Simulation summary

Task: estimate the optB88-vdW//rev-vdW-DF2 result for the reaction MoO2Cl* → MoOCl* + O* on Si-terminated Mo3Si(110) (remark: the same calculation in rev-vdW-DF2 missed its lab check; the barrier may be far too high, as the path may not begin at the reactant's lowest pose).
Answer: forward activation barrier from the adsorbed reactant 0.80 eV

Q: What does B3LYP-D4/C-PCM give for the second transition state in the aqueous cleavage of the Si-Cl bond of SiCl3-Cl by acid hydrolysis with H3O⁺ (3 further explicit waters, etchant at 1 mol/L, associative path; at this point: Si-Cl breaks and 2 H transfers)?
A: The length of the Si–Cl bond to the leaving group is 2.306 angstrom and the magnitude of the imaginary wavenumber is 377 cm^-1.

Task: estimate the HSE06 + one-dimensional multiphonon theory result for a Se dopant on an O site (Se_O) in corundum (Al2O3) (net spin 1 μB at charge +1 and 0 μB at charge 0) (remark: one charge is never the lowest (negative U); depends on where the coupling is taken; such values missed their lab check badly, and real capture can be far faster).
Answer: hole trapping cross-section at 300 K, direct multiphonon mechanism, trap charge 0 before capture 4e-18 cm², hole trapping cross-section at 150 K, direct multiphonon mechanism, trap charge 0 before capture 4e-18 cm², hole trapping cross-section at 450 K, direct multiphonon mechanism, trap charge 0 before capture 6.1e-18 cm², Cp (300 K, direct multiphonon capture, defect charge q = 0 before capture) 3.2e-11 cm³/s and apparent activation energy Eσ for hole capture at charge 0, from the cross-section near 300 K 0.02 eV

Task: estimate the CCSD(T) with measured sublimation enthalpies and rev-vdW-DF2's formation energy of the solid result for the reaction 3 Ir(EtCp)(cod)(g) + 5 SiH2I2(g) → Ir3Si5(s) + 3 cyclo[C(CHCH3)CHCHCHCH](g) + 3 CHCCCH(g) + 6 C2H2(g) + 31/2 H2(g) + 10 I(g) (cod: 1,5-cyclooctadiene).
Answer: ΔH_rxn(298 K) 41.66 eV

Task: estimate the PBE0-D3(BJ) result for the gas-phase reaction Si(nPr)F3 → SiHF3 + propene (remark: not checked against measurements).
Answer: single-step enthalpy barrier at 298 K 320.2 kJ/mol and one-step entropy change on activation at 298 K and 1 bar -5 J/(mol K)

Q: What does r²SCAN ΔSCF on r²SCAN+rVV10 geometries give for an F atom (in C4F5; bonded to C; F-C 1.36 Å; one of 4 alike) of reacted octafluorocyclobutane (split into F (on Ti), C4F5 (on Ti) and 2 × F (on Si and Ti)) on clean C54-TiSi2(001) (coverage 0.64 per nm²) (remark: not checked against measurements; the thin slab distorts; the surface is metastable, as it has a lower form; other products may be lower)?
A: The F 1s binding energy shift relative to F bonded to C in gas-phase C4F8 (work function of the adsorbate-free surface added) is -4.29 eV, the initial-state contribution to the fluorine 1s chemical shift from fluorine bonded to carbon in C4F8 vapour, corrected by adding the adsorbate-free substrate's work function is -2.30 eV and the final-state relaxation contribution to the F 1s chemical shift from fluorine bonded to carbon in the free C4F8 molecule, vacuum-referenced by adding the adsorbate-free surface's work function is -1.99 eV.

Task: estimate the r²SCAN + T-matrix and Boltzmann transport result for a Cu dopant on an In site (Cu_In) in bixbyite In2O3 (Ia-3, #206) (S6-symmetric In site, charge +2, no free-carrier scattering, 1e20 defects/cm³) (remark: this method missed its lab check on dopants that give free carriers; sensitive to a small gap between the defect's levels).
Answer: lattice thermal conductivity at 300 K with defect scattering from the mass difference only 13.1 W/m-K

Q: What does hybrid DFT (HSE06) give for IrTe2 (P-3m1, #164) (r2SCAN structure) (remark: without dispersion, so weakly bound layers or chains may lie too far apart)?
A: The average Fermi velocity is 7.45 ×10⁵ m/s.

Q: What does LC-ωPBE + transition-state theory with a kT/h prefactor give for an N dangling bond (backed by two Si and one Ga) near the interface of Si3N4 on the polar faces of GaN (1.1 Å into the amorphous Si3N4 from interface 1, the Ga face, (0001), of GaN against Si3N4, total charge 0, reaction: N• + H2 → N-H + H) (remark: one path at one site in one model; the released atom ends up bonded, not free; an end point may not be fully relaxed; more than one step, with one saddle converged; not checked against measurements)?
A: The log10(k_forward [s⁻¹]), ZPE included, at 125 °C is 10.9 and the log10(k_forward [s⁻¹]), ZPE included, at 400 °C is 12.0.

Task: estimate the LAK on r²SCAN geometries result for InAs (F-43m) with Zn on 3.12% of the In sites (5.6×10²⁰ cm⁻³) (periodic array of neutral dopants, at the undoped r2SCAN+rVV10 lattice, no spin-orbit coupling) (remark: the same calculation in HSE06 missed its lab check).
Answer: calculated Δ(EC − EV) of the pristine host with the same density p of jellium-compensated holes 0.004 eV, shift of the absorption edge to higher energy in the dopant-free host with the same number of holes in jellium 0.357 eV, optical effective mass m*_opt of the dopant-free host with as many holes and a uniform neutralizing background 0.492 m_0 and unscreened plasma frequency ħω_p (undoped host, same hole density, compensating jellium) 1.25 eV

Task: estimate the r²SCAN molecular dynamics result for the recoil ejection of TiO from the surface of initially bare TiN(100), then modified (N replaced by O: 1.4 per nm²) (kick along the outward normal to the group TiO as a whole with ligands that it shared with its neighbours, which has 4 Ti-N and 4 O-Ti bonds to the surface and whose Ti lies 0.20 Å below the highest atom, 0.71 nm² cell at 0 K, one trajectory after a recoil of 11.17 eV).
Answer: normal component of the TiO kinetic energy after 9.22 fs 9.84 eV, normal component of the TiO kinetic energy after 19.4 fs 7.94 eV, normal component of the TiO kinetic energy after 30.78 fs 5.46 eV, normal component of the TiO kinetic energy after 44.48 fs 3.34 eV, normal component of the TiO kinetic energy after 60.38 fs 2.33 eV and normal component of the TiO kinetic energy after 82.83 fs 1.38 eV

Task: estimate the LAK on r²SCAN geometries result for an O atom (bonded to 2 In, 1 Ga and 1 Zn at 1.83 to 2.35 Å) in a-InGaZnO4 at a low density of 5.24 g/cm³ (defect-free, quenched sample 3) (remark: such values missed their lab check; a learned potential made the glass).
Answer: ¹⁷O quadrupole coupling constant (C_Q) -2.13 MHz

Q: What does ωB97X-D3(BJ) give for the oxidative addition (OA) saddle point of the gas-phase reaction Pt(CH3)2(CO) + Si2H6 → Pt(SiH3)2(CH3)2(CO) (singlet path)?
A: The breaking Si–Si bond length is 2.40 angstrom, the Mayer BO (Si-Si, breaking) is 0.84, the Pt-Si distance (shorter forming bond) is 2.54 Å, the Pt-Si Mayer bond order (shorter forming bond) is 0.27, the Pt-Si distance (longer forming bond) is 2.61 Å and the Pt-Si Mayer bond order (longer forming bond) is 0.36.

Q: What does ωB97X-D3(BJ) give for gaseous AlMe(vinyl)⁺ (singlet, cation of: methyl(vinyl)aluminium)?
A: The shortest central atom–ligand distance d(Al–C) is 1.887 angstrom, the longest Al–C distance from the central atom to a ligand is 1.905 angstrom and the bond angle ∠(C–Al–C) is 178 deg.

Task: estimate the DFT (r2SCAN) result for the Cl-H pair (Cl on Cu's site and interstitial H) in Cu (Fm-3m, #225) (108-site supercell, 3.11 Å apart, sharing 3 host neighbours, H beside 6 Cu).
Answer: shortest H-Cu interatomic distance 1.79 angstrom

Q: What does PBEsol on r²SCAN+rVV10 geometries give for a free-standing (111) film of 5 cation layers cut from polar orthorhombic (Pca21) Hf0.5Zr0.5O2 (polar axis c, Hf and Zr in alternate planes, with 1 × (3 O replaced by 2 N) on each face per 45 Å² cell) (remark: not checked against measurements; includes the effect of the field from its faces' net charge)?
A: The area-normalized excess energy ΔE/2A (average of both faces, relative to the crystal and free NH3 and H2O at 0 K) is 2.907 J/m^2, the ΔE vs. bulk m-phase (P21/c) and free NH3 and H2O at 0 K is 878.7 meV per cation and the total energy change from the clean film per replacement of 3 O by 2 N, with NH3 uptake and H2O release (exothermic if negative) is 4.410 eV.

Q: What does DFT-PBEsol give for γ-CuTi-type ZrAg (r2SCAN structure)?
A: The average Fermi velocity is 5.32 ×10⁵ m/s.

Q: What does optB86b-vdW on r²SCAN geometries give for dissolved Mn in ZrN (Fm-3m) (rich limits set by the pure elements or spontaneous vacancies, ignoring other compounds) (remark: the same calculation in r2SCAN missed its lab check)?
A: The equilibrium Ea for N-vacancy-assisted diffusion from the ground-state site, Zr-rich is 3.14 eV and the equilibrium Ea for N-vacancy-assisted diffusion from the ground-state site, N-rich is 11.59 eV.

Q: What does PBEsol on HSE06 geometries give for Co at an interstitial site (Co_i) in 4H-SiC (4H polytype, charge 0, spin 1/2, about Cs symmetry, nucleus: Si with 4 C at 1.86 to 1.98 Å and 1 Co at 2.24 Å, 2.24 Å from the atom with the most spin) (remark: this charge is never the stable one)?
A: The local spin population from Voronoi analysis is 0.004 electrons.

Q: What does DD-PBE0 on HSE06 geometries give for a Ga monovacancy (V_Ga) in wurtzite GaN (charge -1, spin 1, about Cs symmetry, nucleus: Ga with 4 N at 1.92 to 1.95 Å, 1.93 Å from the atom with the most spin, mean of 2 alike)?
A: The local spin population from Voronoi analysis is -0.002 electrons.

Task: estimate the RPA@PBEsol//r²SCAN+rVV10 result for MoOCl4 adsorbed on the amorphous SiO2 surface carrying 4.1 OH per square nanometre (coverage 0.69 per nm², intact) (remark: not checked against measurements; one small patch, and a learned potential made the glass; the surface is metastable, as it has a lower form).
Answer: E_ads (negative for stable adsorption) -0.80 eV

Task: estimate the r²SCAN+rVV10 result for a surface Ir atom (bonded to 9 Ir, and to C of the adsorbate; 1.2 Å below the adsorbate-free surface's top heavy atom) beside reacted ZnMe2 (split into CH3Zn (on Ir) and CH3 (on Ir)) on p(2×2)-O/Ir(111) (0.25 ML, fcc hollow) (coverage 0.98 per nm²) (remark: other products may be lower).
Answer: minimum bond distance r_min(Ir–Ir) 2.72 angstrom, length of the longest iridium–iridium bond 2.76 angstrom and d(Ir–C_ads) 2.11 angstrom

Q: What does ωB97M-V//ωB97X-D3(BJ) give for the gas-phase dissociation ZrClBr3⁺ → ZrClBr2⁺ + Br (remark: not checked against measurements)?
A: The dissociation energy (T = 0 K) is 1.45 eV.

Task: estimate the r²SCAN molecular dynamics result for a recoiling Ge atom in SiGe (F-43m, #216) (bonded to 4 Si, 144-atom cell at 0 K, kicked about 3° off [-1-1-1], 3° from pointing at a bonded neighbour, on a line that passes 0.1 Å from the Si atom 2.4 Å ahead).
Answer: greatest distance of the primary recoil atom from its original site for an initial kinetic energy of 6.91 eV 1.41 angstrom, greatest distance of the primary recoil atom from its original site for an initial kinetic energy of 8.29 eV 1.96 angstrom, greatest distance of the primary recoil atom from its original site for an initial kinetic energy of 9.95 eV 2.21 angstrom, greatest distance of the primary recoil atom from its original site for an initial kinetic energy of 10.9 eV 1.38 angstrom and greatest distance of the primary recoil atom from its original site for an initial kinetic energy of 11.9 eV 1.94 angstrom